Simulation summary

## VSe₂F₅ (P-1)
r2SCAN+U+rVV10 results
stiffness coefficient c45: 0.4 GPa
stiffness coefficient c46: -0.3 GPa
stiffness coefficient c56: 15.7 GPa

## K₃Na₂InO₄ (P2₁/c)
r2SCAN meta-GGA results
stiffness coefficient c11: 84.7 GPa
stiffness coefficient c12: 31.8 GPa
stiffness coefficient c13: 37.4 GPa
stiffness coefficient c22: 75.4 GPa
stiffness coefficient c23: 29.5 GPa
stiffness coefficient c33: 56.9 GPa

## Mg₅PdAg₂ (Pbam)
r2SCAN meta-GGA results
stiffness coefficient c44: 41.2 GPa
stiffness coefficient c55: 31.5 GPa
stiffness coefficient c66: 3.0 GPa

## Ni₃Rh₄Ir (C2/m)
r2SCAN meta-GGA results
stiffness coefficient c46: 2.3 GPa

## Mg₂In₃Bi₄ (C2/m)
r2SCAN+rVV10 results
remark: elastically unstable
stiffness coefficient c11: 50.3 GPa
stiffness coefficient c12: 15.8 GPa
stiffness coefficient c13: 34.7 GPa
stiffness coefficient c22: 70.9 GPa
stiffness coefficient c23: 28.5 GPa
stiffness coefficient c33: 41.2 GPa

## Y₂Ni₂Au (Cmmm)
r2SCAN meta-GGA results
stiffness coefficient c44: 25.0 GPa
stiffness coefficient c55: 47.0 GPa
stiffness coefficient c66: 23.2 GPa

## Ti₄AuC₂S (P-6m2)
r2SCAN meta-GGA results
stiffness coefficient c11: 318 GPa
stiffness coefficient c12: 102 GPa
stiffness coefficient c13: 107 GPa
stiffness coefficient c33: 322 GPa
stiffness coefficient c44: 60.8 GPa

## CaVSbO₆ (P-31c)
r2SCAN meta-GGA results
stiffness coefficient c11: 253 GPa
stiffness coefficient c12: 133 GPa
stiffness coefficient c13: 60.0 GPa
stiffness coefficient c33: 117 GPa
stiffness coefficient c44: 44.5 GPa
stiffness coefficient c15: 18.1 GPa

## Cs2CoI4 (Pnma)
r2SCAN+U+rVV10 results
stiffness coefficient c11: 21.7 GPa
stiffness coefficient c12: 8.1 GPa
stiffness coefficient c13: 7.8 GPa
stiffness coefficient c22: 22.4 GPa
stiffness coefficient c23: 6.5 GPa
stiffness coefficient c33: 19.3 GPa

## Y₂Ru₂Zn₂C (C2/m)
r2SCAN meta-GGA results
stiffness coefficient c44: 83.4 GPa
stiffness coefficient c55: 47.3 GPa
stiffness coefficient c66: 54.9 GPa
stiffness coefficient c15: 27.0 GPa
stiffness coefficient c25: 8.3 GPa
stiffness coefficient c35: -2.3 GPa

## ScFe₂Ge₂ (I4/mmm)
r2SCAN meta-GGA results
stiffness coefficient c11: 161 GPa
stiffness coefficient c12: 108 GPa
stiffness coefficient c13: 81.7 GPa
stiffness coefficient c33: 218 GPa
stiffness coefficient c44: 56.6 GPa
stiffness coefficient c66: 85.1 GPa

## Co₃Ga₂Ge₂ (Immm)
r2SCAN meta-GGA results
stiffness coefficient c11: 266 GPa
stiffness coefficient c12: 74.1 GPa
stiffness coefficient c13: 124 GPa
stiffness coefficient c22: 252 GPa
stiffness coefficient c23: 103 GPa
stiffness coefficient c33: 258 GPa

## MnCr3(PO4)6 (P1)
r2SCAN+U results
stiffness coefficient c24: 6.6 GPa
stiffness coefficient c25: -4.9 GPa
stiffness coefficient c26: -2.2 GPa
stiffness coefficient c34: 3.7 GPa
stiffness coefficient c35: -3.6 GPa
stiffness coefficient c36: 2.8 GPa

## Zr2BS (P63/mmc)
r2SCAN meta-GGA results
stiffness coefficient c11: 277 GPa
stiffness coefficient c12: 80.7 GPa
stiffness coefficient c13: 80.0 GPa
stiffness coefficient c33: 297 GPa
stiffness coefficient c44: 119 GPa

## Ba3RhO5 (P4/mbm)
r2SCAN meta-GGA results
stiffness coefficient c11: 110 GPa
stiffness coefficient c12: 48.1 GPa
stiffness coefficient c13: 60.9 GPa
stiffness coefficient c33: 146 GPa
stiffness coefficient c44: 17.8 GPa
stiffness coefficient c66: 42.5 GPa

## Ba₃CuFe₂O₉ (P-3m1)
r2SCAN+U results
stiffness coefficient c11: 254 GPa
stiffness coefficient c12: 93.8 GPa
stiffness coefficient c13: 73.9 GPa
stiffness coefficient c33: 270 GPa
stiffness coefficient c44: 56.2 GPa
stiffness coefficient c14: 26.3 GPa